Calculated properties

Task: estimate the r²SCAN ΔSCF on r²SCAN+rVV10 geometries result for a C atom (in C11H19O2; bonded to H and 2 C) of reacted 2,2,6,6-tetramethyl-3,5-heptanedione (enol) (split into C11H19O2 (on Mo) and H (on O)) on Mo(110) with half a monolayer of O adsorbed at three-fold hollows in a (2×1) pattern (surface concentration Γ = 0.55 nm⁻²) (remark: its lab check passed, but had no case like this; other products may be lower).
Answer: BE(C 1s) relative to the Fermi edge with single-line experimental calibration 284.03 eV

Q: What does ωB97M-V/SMD//B3LYP-D4 give for the aqueous cleavage of the Si-Si bond of SiH(OSiH3)(SiH3)-SiH3 (a cluster model of silicon's native oxide) by OH⁻ with N(CH3)4⁺ (associative route in 1 M pre-associated etchant with 3 extra explicit solvent waters) (remark: this method missed its lab check; in ωB97M-V/SMD it lies below a neighboring minimum, so is no barrier from that side)?
A: The activation free energy ΔG‡ from the isolated reactants to TS1 at 25 °C (H transfer with formation of the Si-O bond) is 23.8 kJ mol⁻¹ and the Gibbs energy ΔG of transition state 3 (hydrogen transfer step) with respect to infinitely separated reactants at 25 °C is -9.8 kJ mol⁻¹.

Task: estimate the rev-vdW-DF2 result for CH3CH(CH3)OH on EtCp-precovered Rh(111) (1.9 EtCp/nm²) (supercell area of 1.57 nm²) (remark: this method missed its lab check on clean surfaces).
Answer: adsorption energy E_ads (negative = bound) -0.68 eV

Task: estimate the ωB97M-V//ωB97X-D3(BJ) result for the gas-phase dissociative electron attachment e⁻ + CrO2H(NMe2) → Cr(O)H(NMe2)⁻ + O (remark: not checked against measurements; unsure, as CCSD(T) disagrees; the double hybrid and the other functionals disagree).
Answer: thermochemical threshold Eth(0 K) 3.20 eV

Task: estimate the DFT-PBEsol result for interfacial diffusion of Ta at the Mo(110)/β-Si3N4(0001) coincidence interface (15:2 coincidence cell, rotation angle 19.5°, Si3N4 strained by 3.6% and 1.5%) (remark: the same calculation in r2SCAN missed its lab check; an idealized interface).
Answer: migration barrier of the Ta_Mo–V_Mo complex in the [-111] direction 3.06 eV, migration barrier of the Ta_Mo–V_Mo complex in the [1-12] direction 3.06 eV, Em of the Ta interstitial/interstitialcy along [-111] 4.80 eV and Em of the Ta interstitial/interstitialcy along [1-12] 4.60 eV

Task: estimate the r²SCAN+rVV10 result for the removal of one surface atom as CF(g) on diamond(111), with one H on each top C atom, after replacing 9.1 H per nm² by F (0.88 nm² cell) (remark: not checked against measurements; an upper bound).
Answer: E_removal (easiest site found, any ligands from the surface) 9.65 eV

Task: estimate the DFT (r2SCAN) result for an O atom (bonded to 1 W at 2.03 Å and 2 Zr at 2.12 to 2.15 Å; 3.1 Å from the defect's centre; 2.2 Å into the orthorhombic Hf0.5Zr0.5O2 from the electrode's outer plane that the polarization points towards) at N on O's site (in the electrode's outer plane that the polarization points towards) in a stack of orthorhombic Hf0.5Zr0.5O2 film between (001)-oriented tungsten electrodes, with 6.0 extra oxygen atoms per square nanometer (remark: one small model of the interface; the stack has a lower, rebuilt form; includes a wider rearrangement of the stack; atoms move off their sites).
Answer: q_Bader(O) in the ground state -1.35 e and number of screening electrons drawn onto the core-hole atom in states within roughly 1 eV of the Fermi energy -0.03

Task: estimate the hybrid DFT (HSE06) result for a B_Ge center in alpha-quartz germanium dioxide [P3_121, No. 152].
Answer: B off-site displacement, q = 0 0.60 Å

Q: What does transition-state theory on r²SCAN+rVV10 give for the reaction NMe2* → MeN=CH2* + H* (ligand's decomposition on a metal; following HNMe2 → NMe2* + H) on bare Pt(111) surface (1.07 nm² supercell) (remark: its electronic state is in doubt)?
A: The log10 of the rate coefficient for crossing the barrier, in s⁻¹, at 100 °C is 11.0, the log10 of the rate coefficient for crossing the barrier, in s⁻¹, at 200 °C is 11.1, the log10 of the rate coefficient for crossing the barrier, in s⁻¹, at 300 °C is 11.3 and the log10 of the rate coefficient for crossing the barrier, in s⁻¹, at 400 °C is 11.4.

Q: What does rev-vdW-DF2 give for one Ta atom filling a single Al vacancy in the top atomic layer of the Al-terminated (100) facet of NiAl?
A: The Ta height above the topmost atoms of the clean surface is 0.25 Å, the off-center displacement of Ta is 0.25 Å, the d_min(Ta–Ni) is 2.59 Å, the d_min(Ta–Al) is 2.83 Å, the q_Bader(Ta) is 0.49 e and the largest atomic displacement in the host lattice is 0.10 Å.

Task: estimate the DFT-PBEsol result for Fe4 cluster adsorbed on clean RuO2(110) (lowest-energy 3D or upright configuration) (remark: the slab's magnetism may be an artefact).
Answer: smallest Fe-Fe separation within the cluster 2.27 Å, nearest-neighbor distance to a surface O atom 1.84 Å, Bader charge transfer from the cluster to the support (positive when the cluster loses electrons) 1.95 e, net spin magnetisation of the cluster by Hirshfeld partitioning 11.0 Bohr magnetons and metal–support adhesion energy of the whole cluster, with the free cluster held in its adsorbed shape (positive if bound) 9.18 eV

Task: estimate the r²SCAN ΔSCF result for a Zn atom (with a share of the trapped electrons; neighbours O at 2.00, 2.18 and 2.19 Å; nearest metal Ga at 2.52 Å; 1.5 Å from the defect) at an O vacancy (charge 0; the missing O was bonded to 2 Ga and 1 Zn; nearest metals Zn at 1.5 Å, Ga at 1.9 Å, Ga at 2.4 Å, Zn at 3.2 Å and Zn at 3.4 Å) in amorphous GaZnO_x (Ga/Zn = 1/2) (remark: not checked against measurements; a learned potential made the glass).
Answer: Zn 2p binding energy relative to the average for zinc in the defect-free film 0.53 eV

Q: What does r²SCAN ΔSCF on r²SCAN+rVV10 geometries give for a surface O atom (bonded to 3 Zr, and to O of the adsorbate; 0.6 Å below the adsorbate-free surface's top heavy atom) beside adsorbed atomic O on clean monoclinic ZrO2(-111) slab (surface concentration Γ = 0.75 nm⁻²) (remark: its lab check passed, but had no case like this)?
A: The ΔBE_initial(O 1s) vs. substrate peak is 2.01 eV.

Task: estimate the DFT (r2SCAN) result for an Ag-on-N substitution in Nb4N3 [I4/mmm, tetragonal] (most stable of the symmetry-inequivalent sites, chemical-potential limits from the pure elements or the onset of spontaneous vacancies, other compounds neglected) (remark: not checked against measurements).
Answer: defect formation energy of dissolved Ag, Nb-rich chemical potentials, bulk Ag reference 6.13 eV and defect formation energy of dissolved Ag, N-rich chemical potentials, bulk Ag reference 8.30 eV

Task: estimate the RPBE//rev-vdW-DF2 result for the reaction Ru(C2H5)Cp(CO)2* → Ru(C2H5)Cp(CO)* + CO* on Ru(10-11) (remark: the saddle is mainly another motion than the bond's breaking).
Answer: activation barrier relative to the adsorbed reactant 0.18 eV

Q: What does r²SCAN+rVV10 give for a heterostructure of monolayer WSe2 on polar monolayer CuBiP2Se6 (2×2 on 1×1 cells, the polar layer strained to fit) (remark: not checked against measurements)?
A: The CuBiP2Se6 layer biaxial strain is 0.74 %, the size of the electrostatic potential jump across an isolated CuBiP2Se6 layer strained to this lattice is 0.281 V and the WSe2 layer biaxial strain is 0.00 %.

Task: estimate the rev-vdW-DF2//r²SCAN+rVV10 result for the etch step (*GeH)(*Si)2Si(OH) + H2O(g) → (*GeH)(*Si)Si(OH)2 + *SiH (H2O breaking the Si-Si back bond) on Si0.5Ge0.5(100)-(2×1), with one H on each dimer atom (at the Si that starts bonded to O at 1.66, Si at 2.35, Si at 2.36 and Ge at 2.47 Å, whose 2.36 Å bond breaks, 1.22 nm² cell) (remark: not checked against measurements; one random arrangement of the alloy).
Answer: energy of adsorption before reaction (negative = favourable) -0.47 eV and product energy relative to the separated reactants -0.39 eV

Task: estimate the B3LYP-D4/C-PCM with no outer waters result for [Bi(C10H12N2O8)(H2O)2]− in water (dodecahedral, singlet, ligand bound by 2 amine N and 4 carboxyl O; ligand, in any protonation state: ethylenediaminetetraacetate).
Answer: d_min(Bi–O_carboxyl) 2.377 Å, length of the longest bismuth–carboxyl oxygen bond 2.485 Å, bond length d(Bi–N) to the amine donor 2.561 Å and Bi–OH2 bond length 2.770 Å

Task: estimate the ωB97X-D3(BJ) result for the transition state of the gas-phase protolysis WH2Cp2 + CH3CH2OH → WH2(CH3CH2O)Cp + CpH (singlet pathway).
Answer: length of the forming H–C bond 1.35 Å and MBO(H···C) for the bond being formed 0.53

Q: What does ωB97M-V/SMD//B3LYP-D4 give for the aqueous oxidation of the Si-Si bond of SiH(OSiH3)(SiH3)-SiH3 (a cluster model of silicon's native oxide) by peracetic acid with HF (+3 explicit H2O, [preassociated etchant] = 1 M, stepwise oxidation) (remark: this method missed its lab check)?
A: The contribution of the gas-phase electronic energy to Δ‡G at T = 25 °C is 28.3 kJ mol⁻¹, the implicit-solvent correction to the activation free energy at 25 °C is 2.9 kJ mol⁻¹, the contribution of the zero-point energy change to the free energy of activation at 25 °C is 1.8 kJ mol⁻¹, the thermal enthalpy term in the activation free energy at 25 °C is -2.3 kJ mol⁻¹ and the entropic component of the activation free energy (−TΔS, 25 °C) is 61.5 kJ mol⁻¹.

Q: What does LAK on r²SCAN geometries give for an O atom (bonded to 3 Ga; 2.92 Å from the defect) at an O vacancy (charge 0; the missing O was bonded to 3 Ga; nearest metals Ga at 1.6 Å, Ga at 1.7 Å, Ga at 2.3 Å, Ga at 2.9 Å and Ga at 3.1 Å) in amorphous InGaO_x (In/Ga = 1/2) (remark: such values missed their lab check; a learned potential made the glass)?
A: The C_Q (e²qQ/h) of ¹⁷O is 4.63 MHz.

Q: What does HISS give for an In vacancy near the interface of Al2O3 on In0.5Ga0.5As(110) (2.6 Å into the In0.5Ga0.5As from interface 2, the lower (110) face of In0.5Ga0.5As against Al2O3, at a site bonded to 4 As) (remark: one site in one model; one charge is only metastable; includes a wider rearrangement of the stack; the carrier is trapped on other atoms nearby; the defect moves or rebonds away from this site; not converged with the cell's size; an unsure charge correction; the same calculation in HSE06 missed its lab check)?
A: The energy of the -1/-2 transition level relative to the valence-band edge of In0.5Ga0.5As is 1.23 eV.

Q: What does HSE06-D3(BJ)//r²SCAN+rVV10 give for the etch step (*Ge)(*GeH)Ge(OH)2 + H2O(g) + H2O(g) → (*Ge)Ge(OH)3 + *GeH2 + H2O(g) (H2O breaking the Ge-Ge chain bond, with a second H2O as the proton's relay; once the site has reacted with 1 H2O) on H/Ge(110) at a coverage of one H on every top-layer Ge atom (cell area 1.36 nm²) (remark: its k-points omit Γ, so the gap may be too wide)?
A: The calculated band gap of the thin slab before the reaction step, including surface states is 2.38 eV, the vacuum-aligned HOMO level of the starting slab is -5.19 eV, the slab conduction band minimum (CBM) including surface states, relative to vacuum, before reaction is -2.80 eV, the calculated thin-slab band gap including surface states after the reaction step and removal of any gaseous product is 1.94 eV, the E_HOMO of the reacted slab (E_vac = 0, any gas product removed) is -5.21 eV and the lowest unoccupied energy level of the slab relative to vacuum after the reaction step and removal of any gaseous product is -3.27 eV.

Task: estimate the LAK on r²SCAN geometries result for an O atom (bonded to 3 In and 1 Zn at 1.97 to 2.39 Å) in amorphous InZnO_x (In/Zn = 5/1) (quenched sample no. 3, free of defects) (remark: such values missed their lab check; a learned potential made the glass).
Answer: C_Q (e²qQ/h) of ¹⁷O -2.29 MHz

Q: What does G0W0@ωB97X-D3(BJ)//ωB97X-D3(BJ) give for gaseous IrCp(CO)(PH3) (name: carbonyl(cyclopentadienyl)(phosphine)iridium) (remark: not checked against measurements)?
A: The ionisation energy of occupied level 19, counted from the highest, degenerate levels grouped is 21.5 eV, the ionisation energy of occupied level 20, counted from the highest, degenerate levels grouped is 22.8 eV, the ionisation energy of occupied level 21, counted from the highest, degenerate levels grouped is 27.3 eV and the ionisation energy of occupied level 22, counted from the highest, degenerate levels grouped is 33.1 eV.

Task: estimate the ωB97M-V//ωB97X-D3(BJ) result for the gas-phase dissociation Mn(NH2)(CO)3 → Mn(CO)3 + NH2 (remark: not checked against measurements; unsure, as CCSD(T) disagrees; the double hybrid and the other functionals disagree).
Answer: BDE at 0 K 3.29 eV

Q: What does DD-r²SCAN give for Au on Si's site next to interstitial Mn in diamond cubic Si [Fd-3m] (net spin 4 μB at charge 0 and 5 μB at charge -1) (remark: such barriers missed their lab check, and real ones can be far lower)?
A: The classical electron capture barrier at charge 0 from the configuration coordinate diagram is 0.21 eV, the Marcus barrier for electron capture in charge state 0 is 0.17 eV and the Marcus barrier for hole capture in charge state -1 is 1.56 eV.

Q: What does DFT (LDA) give for Ruddlesden-Popper Sr4Ti3O10 with 2 Ba for Sr in 2 formula units (lowest arrangement found, stress-free, space group I4mm, the ideal Ruddlesden-Popper cell's axes a ≤ b) (remark: not checked against measurements; functionals disagree on whether it's polar; includes local shifts around the defects)?
A: The average a-axis polar displacement of titanium atoms is 0.000 Å, the average polar displacement of Ti along b is 0.000 Å and the average Ti polar off-centering along c is 0.004 Å.

Task: estimate the PBE0-D3(BJ)//ωB97X-D3(BJ) result for the gas-phase reaction of ScBr3 with Al(N(CH3)2)3 giving Sc(N(CH3)2)Br2 and Al(N(CH3)2)2Br by ligand exchange (remark: not checked against measurements).
Answer: ΔH of reaction at 298 K -7.4 kJ mol⁻¹

Q: What does HSE06 on r²SCAN+rVV10 geometries give for a bilayer of ZrSSe (Se-Zr-S from the bottom) on ZrS2 in AbC BcA stacking (sites lettered from the bottom, anions in capitals, strained to a common lattice) (remark: not checked against measurements)?
A: The calculated electronic band gap is 1.27 eV.

Task: estimate the HSE06 on r²SCAN geometries result for a Ga atom (bonded to 4 O; 3.75 Å from the defect) at an O vacancy (charge 0; the missing O was bonded to 2 Ga and 2 Zn; nearest metals Ga at 1.3 Å, Zn at 1.8 Å, Zn at 2.0 Å, Ga at 2.4 Å and Ga at 3.2 Å) in amorphous In-Ga-Zn-O (In:Ga:Zn = 1:2:1) (remark: such values missed their lab check; a learned potential made the glass; includes a lasting rearrangement of the glass).
Answer: ⁷¹Ga C_Q 17.4 MHz

Task: estimate the PBE0-D3(BJ)//ωB97X-D3(BJ) result for the gas-phase dissociative electron attachment e⁻ + Ni(OH)(dmap) → Ni(dmap) + OH⁻ (dmap: 1-dimethylamino-2-propoxo) (remark: not checked against measurements).
Answer: thermochemical threshold Eth(0 K) 2.56 eV